r²SCAN predicts that the Ge–Ta complex (GeZr–TaZr) in monoclinic ZrO<sub>2</sub> in P2<sub>1</sub>/c, no. 14 (ground-state structure at each charge state q) (remark: not checked against measurements) has a relaxation volume (charge -1, Fermi level at the valence band top) of 4.4 Å³, a relaxation volume (charge -1, Fermi level at the conduction band bottom) of 4.3 Å³, a slope of the formation energy with tensile biaxial strain in the (001) plane (charge -1, Fermi level at the valence band top) of -75 meV/% and a slope of the formation energy with tensile strain under uniaxial stress along [100] (charge -1, Fermi level at the valence band top) of -70 meV/%.
r²SCAN gives Ca on Al's site next to a vacancy of O in α-Al2O3 in R-3c (in its lowest form at each charge) (remark: not checked against measurements) a relaxation volume (charge -1, Fermi level at the valence band top) of 9.5 Å³, a relaxation volume (charge -1, Fermi level at the conduction band bottom) of 1.5 Å³, a slope of the formation energy with tensile biaxial strain in the (001) plane (charge -1, Fermi level at the valence band top) of -387 meV/%, a slope of the formation energy with tensile strain under uniaxial stress along [100] (charge -1, Fermi level at the valence band top, minimum over orientations) of -139 meV/% and a slope of the formation energy with tensile strain under uniaxial stress along [100] (charge -1, Fermi level at the valence band top, maximum over orientations) of -132 meV/%.
r²SCAN gives C on Si's site next to interstitial C in 4H-SiC in P63mc (in its lowest form at each charge) (remark: not checked against measurements) a relaxation volume (charge +2, Fermi level at the valence band top) of 0.8 Å³, a relaxation volume (charge +2, Fermi level at the conduction band bottom) of 1.5 Å³, a slope of the formation energy with tensile biaxial strain in the (001) plane (charge +2, Fermi level at the valence band top) of -88 meV/%, a slope of the formation energy with tensile strain under uniaxial stress along [100] (charge +2, Fermi level at the valence band top, minimum over orientations) of -110 meV/% and a slope of the formation energy with tensile strain under uniaxial stress along [100] (charge +2, Fermi level at the valence band top, maximum over orientations) of 116 meV/%.
HSE06 predicts that the Cl–Zn complex (ClO–ZnGa) in monoclinic Ga<sub>2</sub>O<sub>3</sub> (ground-state structure at each charge state q) (remark: not checked against measurements) has a relaxation volume (charge 0) of 11.0 Å³, a slope of the formation energy with tensile biaxial strain in the (001) plane (charge 0) of -150 meV/% and a slope of the formation energy with tensile strain under uniaxial stress along [100] (charge 0) of -17 meV/%.